First-principles data

Crystal & Space group & Method & E_f [eV atom⁻¹] \\
\hline
YNi2P2 & P-3m1 & DFT-PBEsol & -1.02 \\